1. Na4 O12 Os1 Ti3 [Pc, #7]: r2SCAN meta-GGA energy of formation -2.35 eV per atom